First-principles data

MACE-MPA-0 (machine-learned potential) run on potassium rubidium niobium oxide (K2RbNbO4) (I-4, tetragonal) finished: compression modulus = 30 GPa
PET-OMAD-S (machine-learned potential) run on GaZr4C2P (P-6m2, hexagonal) finished: compression modulus = 140 GPa
PET-OMat-S (machine-learned potential) run on SnAg2S2Se (Cmc2_1, orthorhombic) finished: compression modulus = 45 GPa
DFT (PBEsol) run on Al2Cu2Ag2ZrHf (P-4m2, tetragonal) finished: compression modulus = 137 GPa
DFT (PBEsol) run on GaIn5As4Sb2 (C222, orthorhombic) finished: compression modulus = 52 GPa
hybrid DFT (HSE06) run on Sr8RuPt3 (Pm-3m) finished: compression modulus = 33 GPa
DFT (PBEsol) run on Sc4CSe3 (Cmmm, orthorhombic) finished: compression modulus = 102 GPa
DFT (PBEsol) run on Hg5Mg3S5Te3 (P3m1, trigonal) finished: compression modulus = 49 GPa
DFT (r2SCAN) run on ZrPdSi (Pnma) finished: compression modulus = 172 GPa
HSE12 run on Zr-Cu-Sn compound ZrCu2Sn (Fm-3m, cubic) finished: compression modulus = 126 GPa
PET-OMat-S (machine-learned potential) run on TaMoAsP (Imm2) finished: compression modulus = 189 GPa
hybrid DFT (HSE06) run on V-Cr-Fe compound V4CrFe (P4/mmm, tetragonal) finished: compression modulus = 243 GPa
DFT (PBEsol) run on fluorite-type Sn2Pt (Fm-3m, cubic) finished: compression modulus = 109 GPa
DFT (LDA) run on Zn2Pb2STe3 (Pm, monoclinic) finished: compression modulus = 45 GPa
DFT (PBEsol) run on LiYSTe (R-3m, rhombohedral) finished: compression modulus = 50 GPa
PET-OMAD-S (machine-learned potential) run on Ta-W-Nb compound Ta2WNb (F-43m, cubic) finished: compression modulus = 192 GPa